Simulation summary

According to DFT-PBE, SnGeO4 (P21/c) (-0.75% biaxial strain in the (100) plane) has a volume per atom of 11.0 Å^3/atom.